First-principles data

Crystal; Symmetry; System; Theory; Remark; Result
wurtz-stannite CdAg₂SiS₄; -; -; r²SCAN; -; "fixed-lattice dE_CBM/dT at 300 K -0.16 meV/K; conduction band edge shift due to zero-point motion in a fixed cell -43 meV; electron–phonon renormalisation of the conduction band minimum at 300 K with fixed lattice parameters -76 meV"
YScB₂O₆; R-3; at a temperature of 300 K; r²SCAN; -; "50% thermal conductivity accumulation frequency at 100 nm grain size 107 cm⁻¹; 90% thermal conductivity accumulation frequency at 100 nm grain size 250 cm⁻¹"
CrSiF₆; P-1; at a temperature of 300 K; r2SCAN+U; -; "lattice thermal conductivity along the a axis 4.1 W/(m·K); κL along b 3.5 W/(m·K); lattice part of the thermal conductivity along c 5.7 W/(m·K)"
FeCaF₅; P2₁/c; -; r2SCAN+U; -; "pressure coefficient of the highest-frequency mode 8.6 cm-1/GPa; mode Grüneisen parameter γ(ω_max) 0.74; volumetric elastic modulus 53 GPa"
β-bismuth niobate; -; electron transport; HSE06 + spin-orbit coupling; -; "Seebeck coefficient at 900 K and a carrier concentration of 1e+18 cm⁻³ -793 uV/K; Seebeck coefficient at 900 K and a carrier concentration of 1e+19 cm⁻³ -595 uV/K; Seebeck coefficient at 900 K and a carrier concentration of 1e+20 cm⁻³ -396 uV/K; Seebeck coefficient at 900 K and a carrier concentration of 1e+21 cm⁻³ -198 uV/K"
Ni₃MgF₈; R-3m; -; r2SCAN+U+rVV10; -; "vibrational Helmholtz energy A_vib at 50 K 57 meV per atom; vibrational Helmholtz energy A_vib at 100 K 55 meV per atom; vibrational Helmholtz energy A_vib at 200 K 46 meV per atom; vibrational Helmholtz energy A_vib at 298 K 29 meV per atom; vibrational Helmholtz energy A_vib at 600 K -62 meV per atom; vibrational Helmholtz energy A_vib at 1000 K -240 meV per atom"
HgCd3S4; Pmn21; electrons; HSE06 + spin-orbit coupling; -; "highest power factor normalised by the relaxation time at 300 K 1.6 ×10¹⁰ W/(m K² s); highest power factor normalised by the relaxation time at 600 K 4.3 ×10¹⁰ W/(m K² s); highest power factor normalised by the relaxation time at 900 K 7.7 ×10¹⁰ W/(m K² s)"
Mg3Sn(CO3)4; R32; holes; r2SCAN + spin-orbit coupling; The holes are so heavy that they may hop rather than move in bands, which the calculation assumes; "Seebeck coefficient at 300 K and a carrier concentration of 1e+18 cm⁻³ 754 uV/K; Seebeck coefficient at 300 K and a carrier concentration of 1e+19 cm⁻³ 555 uV/K; Seebeck coefficient at 300 K and a carrier concentration of 1e+20 cm⁻³ 358 uV/K; Seebeck coefficient at 300 K and a carrier concentration of 1e+21 cm⁻³ 164 uV/K"